Computed values

Formula  Symmetry  Case  Method  Remark  Shortest Nb nearest-neighbour distance [Å]
Nb₁₁Ti  Cmmm, #65  -1% [100] uniaxial strain  r2SCAN  doubtful: the k-mesh, or the interpolation on it, may be too coarse  2.825